{"formula": "SiC", "sg": "F-43m", "case": "interstitial B at the Si core of the Lomer edge dislocation, Burgers vector 1/2⟨110⟩, line along ⟨110⟩, glide plane (001), core structure: 5/7 ring, one defect per 12.3 Å of line", "xc": "HSE06 on r2SCAN geometries", "remark": "not checked against measurements; the crystal between the cell's cores is strongly sheared", "most stable charge state (at the core, Fermi level at mid-gap) [e]": 1, "most stable charge state (in the bulk, Fermi level at mid-gap) [e]": 3, "transition level above the bulk valence band (+1/0, at the core) [eV]": 1.83, "transition level above the bulk valence band (+3/+2, in the bulk) [eV]": 1.39, "transition level above the bulk valence band (+2/+1, in the bulk) [eV]": 1.58}
{"formula": "the aqueous cleavage of the Ge-Ge bond of Ge(GeH3)(OH)2-GeH3 (a cluster model of germanium) by HF", "case": "2 further explicit waters, etchant at 1 mol/L, direct path with no adduct", "xc": "ωB97M-V/SMD//B3LYP-D4", "remark": "this method missed its lab check; ωB97M-V's barriers for Ge and SiGe are far above those from measured etch rates", "gas-phase electronic part of the Gibbs energy barrier at 25 °C [kJ/mol]": 110.2, "continuum solvation part of the Gibbs energy barrier at 25 °C [kJ/mol]": -22.8, "zero-point part of the Gibbs energy barrier at 25 °C [kJ/mol]": 1.2, "thermal enthalpy part of the Gibbs energy barrier at 25 °C [kJ/mol]": -1.0, "entropic (-TΔS) part of the Gibbs energy barrier at 25 °C [kJ/mol]": 50.1}
{"formula": "reaction CHCHC* → CHCC* + H* on Si-terminated ZrSi2(021) (axes c < a < b)", "xc": "rev-vdW-DF2", "remark": "not checked against measurements", "reaction energy (each species adsorbed separately) [eV]": 0.22}
{"formula": "*RhCl(CO)2 → *RhCl(CO) + *CO on RhAl(110) (Al/Rh-terminated, Rh precoverage 15.8 nm⁻²)", "case": "1.01 nm² cell", "xc": "harmonic transition-state theory on r2SCAN+rVV10//rev-vdW-DF2", "remark": "the same calculation in rev-vdW-DF2 missed its lab check on clean surfaces' barriers; the surface itself rearranges; may be too fast, as any rise to the separated fragments isn't counted", "log10 of the forward rate constant in s⁻¹ (200 °C)": 10.6, "log10 of the forward rate constant in s⁻¹ (300 °C)": 11.0, "log10 of the forward rate constant in s⁻¹ (400 °C)": 11.3, "log10 of the reaction probability per collision from the gas (300 °C)": 0.0}
{"formula": "Si2W", "sg": "I4/mmm, no. 139", "case": "C11b structure, in tension along [111], other stresses relaxed", "xc": "DFT-r2SCAN", "remark": "past the first instability in r2SCAN", "volume change (at 19.7% tensile strain) [%]": 13.7, "volume change (at 20% tensile strain) [%]": 13.8}
{"formula": "F/Ir(100) with 20.4 F atoms nm⁻² adsorbed on the originally clean surface", "case": "1.18 nm² cell", "xc": "RPBE//r2SCAN+rVV10", "remark": "a rebuilt layer, which a real surface needn't reach; r2SCAN+rVV10 missed its lab check on level shifts", "work function [eV]": 7.53, "change in work function from the unmodified surface [eV]": 2.13}
{"formula": "monoclinic ZrO2", "sg": "P21/c", "case": "Si on Zr's site next to Si on Zr's site, charge +1, spin 1/2, about C1 symmetry, nucleus: O with 2 Si at 1.66 to 1.88 Å and 1 Zr at 2.37 Å, 4.26 Å from the atom with the most spin", "xc": "DFT-HSE06", "principal ¹⁷O hyperfine value (smallest in size) [MHz]": 1.13, "principal ¹⁷O hyperfine value (middle in size) [MHz]": 1.22, "principal ¹⁷O hyperfine value (largest in size) [MHz]": -9.51, "core-polarization part of the isotropic ¹⁷O hyperfine coupling [MHz]": 2.86}
{"formula": "Ca-Ge codoped zincblende GaN with 25% and 25% of the cations replaced, respectively", "case": "stress-free, one quasi-random Ga24Ca12Ge12N48 cell", "xc": "DFT-PBEsol", "remark": "not checked against measurements", "energy relative to the wurtzite phase [meV per formula unit]": 65.4}
{"formula": "pristine InAs(110)", "case": "etch step *AsH + HF(g) → F (on 1 In) + *AsH-H (HF splitting its H-F bond; once the site has reacted with 1 HF), 1.57 nm² cell", "xc": "RPBE//r2SCAN+rVV10", "remark": "not checked against measurements; a higher saddle may lie on the way; the saddle covers only a later part of the step", "activation barrier (from the adsorbed state) [eV]": 1.15, "transition-state energy (relative to the separated reactants) [eV]": 0.49}
{"formula": "gaseous SeCl(SMe)", "case": "name: chloro(methanethiolato)selenium", "xc": "G0W0@ωB97X-D3(BJ)//ωB97X-D3(BJ)", "binding energy of occupied level 1 (counted from the highest, with levels of like energy grouped) [eV]": 9.1, "binding energy of occupied level 2 (counted from the highest, with levels of like energy grouped) [eV]": 9.9, "binding energy of occupied level 3 (counted from the highest, with levels of like energy grouped) [eV]": 11.1, "binding energy of occupied level 4 (counted from the highest, with levels of like energy grouped) [eV]": 12.2, "binding energy of occupied level 5 (counted from the highest, with levels of like energy grouped) [eV]": 12.7, "binding energy of occupied level 6 (counted from the highest, with levels of like energy grouped) [eV]": 13.3}
{"formula": "α-cristobalite SiO2(101) with 4.9 single silanols per nm²", "case": "band of the Si-O stretch of OH bonded to Hf and Si (one mode per cell) at the reacting site after the step Hf-O-H* + InMe3 → Hf-O-InMe2* + CH4 (earlier: HfCl4 binds at O-H and loses Cl as HCl, then H2O replaces the grafted group's Cl with OH, releasing HCl (three times)), 1.6 nm² cell", "xc": "r2SCAN+rVV10", "remark": "the product may have lower forms", "mean length of the stretching bonds [Å]": 1.664, "Cartesian force constant between the bond's two atoms (along the bond) [eV/Å²]": 20.2}
{"formula": "CH3CH(CH2)NCHCNC(CH3)CH3 adsorbed on Co/Si-terminated CoSi2(110)", "xc": "rev-vdW-DF2", "shortest bond from adsorbate C to surface Si [Å]": 1.91, "shortest bond from adsorbate N to surface Si [Å]": 1.83, "shortest bond from adsorbate N to surface Co [Å]": 1.96, "longest C-C bond length within the adsorbate [Å]": 1.55, "longest C-N bond length within the adsorbate [Å]": 1.52}